Calculations on heavily doped InGaZnO4 (R3m) in which 1.4×10²¹ silicon atoms per cm³ replace 11.1% of the zinc atoms (host crystal with unmixed Ga and Zn layers at its undoped r2SCAN lattice constants, regularly spaced neutral dopants, without spin-orbit effects) with LAK on r2SCAN geometries (remark: not checked against measurements) yield a zone-folding-corrected Fermi velocity ratio v_F(doped)/v_F(undoped band) of 0.99, a Fermi-surface spectral weight of the unfolded band of 95 %, a silicon admixture in the band at the Fermi energy of 0.5 % and a wavefunction weight of the undoped band on the replaced atom at k_F of 1.2 %. With HSE06 on r2SCAN geometries, we obtain for β-Ga2O3 (C2/m) with 2.78% Se occupancy of the O sublattice (N_Se = 1.6×10²¹ cm⁻³) (periodic array of neutral dopants, site beside 3 Ga (1 of them tetrahedral), at the undoped r2SCAN lattice, no spin-orbit coupling) (remark: not checked against measurements) a conduction band velocity renormalization v/v_undoped at the nominal Fermi level for one electron per dopant (corrected for Brillouin-zone folding) of 1.01, a spectral weight of the unfolded conduction band at the level corresponding to one electron per dopant of 94 %, a Se character of the CB (at E_F for 1 e⁻ per dopant) of 2.0 % and a replaced-atom character of the undoped conduction band at the energy corresponding to a filling of one electron per dopant of 1.5 %. Calculations on SnO2 (P42/mnm) heavily doped with Si to 1.7×10²¹ cm⁻³ (6.25% substitution of Sn) (regularly spaced neutral dopants, constrained to the pristine r2SCAN cell, no SO coupling) with HSE06 on r2SCAN geometries (remark: not checked against measurements) yield a conduction band velocity renormalization v/v_undoped at the nominal Fermi level for one electron per dopant (corrected for Brillouin-zone folding) of 0.99, a spectral weight of the unfolded conduction band at the level corresponding to one electron per dopant of 97 %, a Si character of the CB (at E_F for 1 e⁻ per dopant) of 1.2 % and a replaced-atom character of the undoped conduction band at the energy corresponding to a filling of one electron per dopant of 3.3 %. Calculations on Si3Ge (P-4m2) with C on 3.12% of the Ge sites (3.8×10²⁰ cm⁻³) (ordered alloy, periodic array of neutral dopants, at the undoped r2SCAN lattice, no spin-orbit coupling) with LAK on r2SCAN geometries (remark: not checked against measurements) yield a conduction band velocity renormalization v/v_undoped at the nominal Fermi level for one electron per dopant (corrected for Brillouin-zone folding) of 0.98, a spectral weight of the unfolded conduction band at the level corresponding to one electron per dopant of 89 %, a C character of the CB (at E_F for 1 e⁻ per dopant) of 3.0 % and a replaced-atom character of the undoped conduction band at the energy corresponding to a filling of one electron per dopant of 1.3 %. With TASK on r2SCAN geometries, we obtain for the 4H polytype of SiC (P6₃mc) in which tin occupies 1.56% of the silicon sites (7.6×10²⁰ dopants per cm³) (neutral dopants periodically arranged on hexagonal sites (4 C neighbors, symmetry 3m), undoped lattice constants from r2SCAN, SOC omitted) (remark: not checked against measurements; another form is close in energy, and other methods may prefer it) a conduction band velocity renormalization v/v_undoped at the nominal Fermi level for one electron per dopant (corrected for Brillouin-zone folding) of 1, a spectral weight of the unfolded conduction band at the level corresponding to one electron per dopant of 96 %, a Sn character of the CB (at E_F for 1 e⁻ per dopant) of 1.6 % and a replaced-atom character of the undoped conduction band at the energy corresponding to a filling of one electron per dopant of 1.1 %. Calculations on β-Ga2O3:Sn (C2/m, [Sn] = 9.5×10²⁰ cm⁻³, on 2.5% of Ga sites) (dopants: neutral and periodic, site neighbors: 6 O, lattice: undoped r2SCAN, SOC: off) with LAK on r2SCAN geometries (remark: not checked against measurements) yield a zone-folding-corrected Fermi velocity ratio v_F(doped)/v_F(undoped band) of 1, a Fermi-surface spectral weight of the unfolded band of 97 %, a tin admixture in the band at the Fermi energy of 4.2 % and a wavefunction weight of the undoped band on the replaced atom at k_F of 1.3 %. With LAK on r2SCAN geometries, we obtain for phosphorus-doped SiGe (F-43m) with a dopant concentration of 8.7×10²⁰ atoms/cm³ (3.7% of the germanium replaced) (chemically ordered alloy, periodic neutral impurities, r2SCAN lattice of the undoped host, spin-orbit coupling neglected) (remark: not checked against measurements) a zone-folding-corrected Fermi velocity ratio v_F(doped)/v_F(undoped band) of 0.97, a Fermi-surface spectral weight of the unfolded band of 92 %, a phosphorus admixture in the band at the Fermi energy of 6.4 % and a wavefunction weight of the undoped band on the replaced atom at k_F of 2.0 %. With LAK on r2SCAN geometries, we obtain for SiGe (F-43m) with Sn on 1.56% of the Ge sites (3.7×10²⁰ cm⁻³) (ordered alloy, periodic array of neutral dopants, at the undoped r2SCAN lattice, no spin-orbit coupling) (remark: not checked against measurements) a conduction band velocity renormalization v/v_undoped at the nominal Fermi level for one electron per dopant (corrected for Brillouin-zone folding) of 1, a spectral weight of the unfolded conduction band at the level corresponding to one electron per dopant of 99 %, a Sn character of the CB (at E_F for 1 e⁻ per dopant) of 0.8 % and a replaced-atom character of the undoped conduction band at the energy corresponding to a filling of one electron per dopant of 0.8 %. Calculations on InGaZnO4 (R3m) with Ti on 6.25% of the Ga sites (7.7×10²⁰ cm⁻³) (crystal with Ga and Zn in separate layers, periodic array of neutral dopants, at the undoped r2SCAN lattice, no spin-orbit coupling) with r2SCAN (remark: not checked against measurements) yield a zone-folding-corrected Fermi velocity ratio v_F(doped)/v_F(undoped band) of 0.97, a Fermi-surface spectral weight of the unfolded band of 97 %, a titanium admixture in the band at the Fermi energy of 1.1 % and a wavefunction weight of the undoped band on the replaced atom at k_F of 1.0 %. Calculations on silicon-doped InAs (F-43m) with a dopant concentration of 6.6×10²⁰ atoms/cm³ (3.7% of the arsenic replaced) (neutral dopant repeated periodically, cell clamped at the dopant-free r2SCAN+rVV10 lattice, SO coupling ignored) with HSE06 on r2SCAN geometries (remark: not checked against measurements) yield a zone-folding-corrected Fermi velocity ratio v_F(doped)/v_F(undoped band) of 1.01, a Fermi-surface spectral weight of the unfolded band of 89 %, a silicon admixture in the band at the Fermi energy of 6.1 % and a wavefunction weight of the undoped band on the replaced atom at k_F of 2.7 %. Calculations on As-doped 4H-SiC (P6₃mc, 1.0×10²¹ cm⁻³, 2.08% of Si sites substituted) (neutral dopant in a periodic supercell, quasi-cubic site with 4 C neighbors, undoped r2SCAN lattice parameters, 3m site symmetry, without SOC) with TASK on r2SCAN geometries (remark: not checked against measurements; another form is close in energy, and other methods may prefer it) yield a zone-folding-corrected Fermi velocity ratio v_F(doped)/v_F(undoped band) of 0.92, a Fermi-surface spectral weight of the unfolded band of 94 %, an arsenic admixture in the band at the Fermi energy of 7.0 % and a wavefunction weight of the undoped band on the replaced atom at k_F of 1.2 %. With HSE06 on r2SCAN+rVV10 geometries, we obtain for substitutionally doped 2H-MoS2 (P63/mmc, V on Mo, site fraction 12.5%, N_V = 2.3×10²¹ cm⁻³) (bulk layered material, ordered neutral dopants, lattice constants fixed at pristine r2SCAN+rVV10 values, SOC neglected) (remark: not checked against measurements; the band is ill-defined at some k-points) a zone-folding-corrected Fermi velocity ratio v_F(doped)/v_F(undoped band) of 1.02, a Fermi-surface spectral weight of the unfolded band of 77 %, a vanadium admixture in the band at the Fermi energy of 5.2 % and a wavefunction weight of the undoped band on the replaced atom at k_F of 7.7 %.